Computed values

compound	space group	method	result
tetragonal HgCuF4	I4/mcm, tetragonal	r2SCAN+U	mean atomic volume 13 Å³/atom
monoclinic AcSbBr6	C2/m, monoclinic	HSE06	computed minimum direct band gap 3.30 eV; computed E_gap with SO coupling 3.09 eV; computed SOC-corrected minimum direct gap 3.10 eV
monoclinic Ta4Ti3Ba2O18	P21/c, monoclinic	r²SCAN	enthalpy of formation -3.3 eV/atom
Ba2Ag3Zn	Fmmm	r²SCAN	enthalpy of formation -0.3 eV/atom